Computed values

## Cs3RbCd2Br8 (space group P-3m1)
r2SCAN meta-GGA results
band gap Eg neglecting spin-orbit coupling (r2SCAN): 4.10 eV

## AgC₂Cs (space group P4₂/mmc)
r2SCAN meta-GGA results
convex hull distance ΔE_hull: 360 meV atom⁻¹
atomization energy per atom: 4.38 eV atom⁻¹
mass per unit volume: 3.63 g/cm³

## RbCrSnS4 (space group Pm)
r²SCAN+rVV10 results
average volume of rubidium atoms by Bader partitioning: 27.8 Å³
average volume of chromium atoms by Bader partitioning: 9.9 Å³
average volume of tin atoms by Bader partitioning: 14.2 Å³
average volume of sulfur atoms by Bader partitioning: 28.5 Å³

## VMnRu (space group P3m1), 99Ru Mössbauer spectrum
r2SCAN meta-GGA results
average isomer shift relative to Ru metal: 0.03 mm/s

## MgCrO₄·5H₂O (space group P1̄)
r²SCAN+rVV10 results
computed bandgap: 3.3 eV

## SrCaW2O8 (space group I-4m2)
r2SCAN meta-GGA results
effective mass of holes in the a–b plane: 5.2 mₑ
hole effective mass along c: 9.3 mₑ

## Ba₃Bi₄Pd₂ (space group C2/m)
r²SCAN+rVV10 results
bismuth 6p occupation number per atom: 4.0
normalized first moment of the occupied Bi 6p projected density of states about EF: -2.41 eV

## Cs₃O₃PS (space group P2₁/m)
r2SCAN meta-GGA results
computed minimum vertical gap between the valence and conduction bands: 4.45 eV

## Al₂PtYZn (space group I4mm)
r2SCAN meta-GGA results
colour parameter L*: 79
a* coordinate in CIELAB color space: 2
b* value: 2
CIELAB chroma C*: 3

## CdCl₈Cu₃ (space group C2/m)
r²SCAN+U+rVV10 results
convex hull distance ΔE_hull: 31 meV atom⁻¹
mass per unit volume: 3.70 g/cm³

## RhTaTi (space group C2/m)
r2SCAN meta-GGA results
avg. Im ε_inter for λ from 800 to 2500 nm: 39

## GaNd₃ (space group Pm3̄m)
r2SCAN meta-GGA results
remark: metallic, and in good metals electrons carry most of the heat
carrier thermal conductivity at room temperature according to the Wiedemann–Franz law: 5.6 W/m·K
B/G ratio: 2.09
speed of longitudinal sound waves: 3.20 km/s
vt: 1.73 km/s
Debye sound velocity vD: 1.93 km/s
Debye characteristic temperature: 188 K
κ_min: 0.40 W/m·K